First-principles data

## Ba3Ti3O6(BO3)2 (P31m, #157)
DFT-r2SCAN results
E_f: -3.22 eV atom⁻¹

## Mn3Si (Pm-3m, #221)
DFT-r2SCAN results
net magnetization: 0.39 Bohr magnetons per atom